AlH2I adsorbed on Al-terminated Ni2Al3(10-11)
functional: r2SCAN+rVV10//rev-vdW-DF2
remark: the same calculation in rev-vdW-DF2 missed its lab check on binding energies
harmonic free energy of adsorption at 10 Pa (200 °C): -1.37 eV
harmonic free energy of adsorption at 10 Pa (300 °C): -1.11 eV
harmonic free energy of adsorption at 10 Pa (400 °C): -0.86 eV

AlH3(N(CH3)3) adsorbed on Al/Cu-terminated θ-CuAl2(101)
functional: r2SCAN+rVV10//rev-vdW-DF2
remark: the same calculation in rev-vdW-DF2 missed its lab check on binding energies; a bond is so stretched that an adsorbate may be little more than its pieces
harmonic free energy of adsorption at 10 Pa (200 °C): -0.09 eV
harmonic free energy of adsorption at 10 Pa (300 °C): 0.18 eV
harmonic free energy of adsorption at 10 Pa (400 °C): 0.44 eV

Al(CH$_{3}$CH(CH$_{2}$)CH$_{3}$)Cl$_{2}$ on the Al-terminated NiAl(100) surface
functional: RPBE//rev-vdW-DF2
remark: the same calculation in rev-vdW-DF2 missed its lab check on binding energies
harmonic free energy of adsorption at 10 Pa (200 °C): -0.18 eV
harmonic free energy of adsorption at 10 Pa (300 °C): 0.10 eV
harmonic free energy of adsorption at 10 Pa (400 °C): 0.38 eV